InGaZnO4 (amorphous, OH-terminated, rearranged) with Cl substituted for OH at an areal density of 3.4 nm⁻² (1.16 nm² cell) was studied in r²SCAN+rVV10 (remark: a rebuilt layer, which a real surface needn't reach; one patch of a glass that a learned potential made), where its valence-band maximum (VBM) of the upper half-slab on the absolute vacuum scale equals -7.13 eV and its LUMO level of the upper half of the slab relative to vacuum equals -4.95 eV.
gaseous MoMe2⁻ (sextet, anion of: dimethylmolybdenum) was studied in ωB97M-V//ωB97X-D3(BJ) (remark: a ground state's spin is unsure), where its E_el(quartet) − E_el(sextet) equals -0.02 eV.